Computed values

Formula & Case & Functional & Remark & Result \\
\hline
La-doped wurtzite AlN with La on 16.7% of cation sites, filling adjacent (0001) planes one after another & stress-free conditions, Al40La8N48 computational cell, concerted polarization reversal of the whole cell via the layered hexagonal geometry & GGA-PBEsol & not checked against measurements & switching barrier 332.3 meV per formula unit; energy of the reversed state relative to the start, with the dopants left in place 0.1 meV per formula unit; spontaneous polarization (half the charge switched along c) 119.8 μC/cm² \\
polar Pca2₁ phase of HfO2 with 6.25 cat.% Pb and compensating vacancies on 3.12% of O sites & cell relaxed to zero stress, single Hf30Pb2O62 SQS, lowest-energy polarization inversion path found with no imposed uniformity, 32 f.u. & GGA-PBEsol & not checked against measurements & switching barrier 30.7 meV per formula unit \\
Ge-substituted wurtzite Zn0.67Mg0.33O (cation-site fraction 2.08%) with compensating cation vacancies (cation-site fraction 2.08%) & 0 GPa, one Zn30Mg16GeO48 quasirandom supercell, spatially uniform +P to −P switching through P6_3/mmc & LDA & not checked against measurements & switching barrier 40.3 meV per formula unit; energy of the reversed state relative to the start, with the dopants left in place 4.5 meV per formula unit; spontaneous polarization (half the charge switched along c) 82.8 μC/cm² \\
polar orthorhombic (Pca21) ZrO2 with Y on 6.25% of the cation sites, Ge on 3.12% of the cation sites and compensating vacancies on 1.56% of the O sites & stress-free, one quasi-random Zr29Y2GeO63 cell, uniform polarization reversal with the polar and spacer layers swapping roles & HSE06 on r²SCAN+rVV10 geometries & not checked against measurements & switching barrier 28.3 meV per formula unit \\
Ce-alloyed polar Pca2₁ HfO2 with Ce on 6.25% of cation sites & 0% biaxially strained (001) film, disorder represented by a single Hf30Ce2O64 SQS, concerted polarization flip, polar and spacer layers exchanging roles & r²SCAN & not checked against measurements & switching barrier 74.4 meV per formula unit; energy of the reversed state relative to the start, with the dopants left in place 0.0 meV per formula unit; spontaneous polarization (half the charge switched along c) 49.4 μC/cm² \\
Al0.67Sc0.33N (wurtzite), Ga content 8.33% of cation sites & Al28Sc16Ga4N48 SQS (one configuration), (0001) film strained biaxially by -3%, homogeneous +P to -P or reverse switching through the layered hexagonal structure & r²SCAN+rVV10 & not checked against measurements & switching barrier 479.5 meV per formula unit; energy of the reversed state relative to the start, with the dopants left in place 1.4 meV per formula unit \\
AlN (wurtzite), Sc content 25% of cation sites & (0001) film, in-plane biaxial strain +3%, a single quasi-random Al36Sc12N48 configuration, best (lowest) unconstrained path found for reversing P in 48 f.u. & HSE06 on r²SCAN+rVV10 geometries & not checked against measurements & switching barrier 54.0 meV per formula unit \\
Te-alloyed polar Pca2₁ Hf0.5Zr0.5O2 with Te on 3.12% of cation sites & cell relaxed to zero stress, single Zr16Hf15TeO64 SQS, all units switched together through Pbcm, oxygen penetrating the cation planes & r²SCAN & not checked against measurements & switching barrier 165.3 meV per formula unit; energy of the reversed state relative to the start, with the dopants left in place 0.5 meV per formula unit; spontaneous polarization (half the charge switched along c) 70.1 μC/cm² \\
As-doped wurtzite GaN (8.33% anion substitution) & stress-free conditions, Ga48N44As4 computational cell, concerted polarization reversal of the whole cell via the layered hexagonal geometry & HSE06 on r²SCAN+rVV10 geometries & not checked against measurements & switching barrier 532.2 meV per formula unit \\
Gd–Ge co-doped polar o-phase ZrO2 (Pca2_1) with Gd on 6.25% and Ge on 3.12% of cation sites, compensated by vacancies on 1.56% of O sites & cell relaxed to zero stress, single Zr29Gd2GeO63 SQS, lowest-energy polarization inversion path found with no imposed uniformity, 32 f.u. & LDA & not checked against measurements; its saddle is one of uniform reversal & switching barrier 23.8 meV per formula unit \\
polar Pca2₁ phase of HfO2 with 6.25 cat.% Al and compensating vacancies on 1.56% of O sites & (001)-oriented film at -3% epitaxial strain, biaxial, one Hf30Al2O63 special quasirandom structure, uniform switching through the t-phase & r²SCAN & not checked against measurements & switching barrier 87.4 meV per formula unit; energy of the reversed state relative to the start, with the dopants left in place 39.1 meV per formula unit; spontaneous polarization (half the charge switched along c) 53.5 μC/cm² \\
Al0.67Sc0.33N (wurtzite), Y content 2.08% of cation sites & 0 GPa, one Al31Sc16YN48 quasirandom supercell, spatially uniform +P to −P switching through P6_3/mmc & r²SCAN+rVV10 & not checked against measurements & switching barrier 84.9 meV per formula unit; energy of the reversed state relative to the start, with the dopants left in place 4.1 meV per formula unit \\
polar Pca2₁ phase of HfO2 with 3.12 cat.% Mg and compensating vacancies on 1.56% of O sites & -3% biaxially strained (111) film, disorder represented by a single Hf31MgO63 SQS, concerted polarization flip, polar and spacer layers exchanging roles & r²SCAN & not checked against measurements & switching barrier 42.0 meV per formula unit; energy of the reversed state relative to the start, with the dopants left in place 30.5 meV per formula unit; spontaneous polarization (half the charge switched along c) 53.6 μC/cm² \\
Ti-alloyed polar Pca2₁ ZrO2 with Ti on 9.38% of cation sites & cell relaxed to zero stress, single Zr29Ti3O64 SQS, all units switched together through Pbcm, oxygen penetrating the cation planes & HSE06 on r²SCAN+rVV10 geometries & not checked against measurements & switching barrier 150.0 meV per formula unit \\
polar Pca2₁ phase of HfO2 with 6.25 cat.% Al and 6.25 cat.% Nb & 0 GPa, one Hf28Al2Nb2O64 quasirandom supercell, spatially uniform +P to −P switching, tetragonal pathway & LDA & not checked against measurements; the tetragonal structure is distorted & switching barrier 55.7 meV per formula unit; energy of the reversed state relative to the start, with the dopants left in place 3.3 meV per formula unit; spontaneous polarization (half the charge switched along c) 53.3 μC/cm² \\
polar orthorhombic (Pca21) HfO2 with Ca on 3.12% of the cation sites and compensating vacancies on 1.56% of the O sites & (111) film at -3% biaxial strain, one quasi-random Hf31CaO63 cell, lowest unconstrained path found for polarization reversal in 32 formula units & HSE06 on r²SCAN+rVV10 geometries & not checked against measurements; the path passes a structure below both polar states & switching barrier 24.3 meV per formula unit \\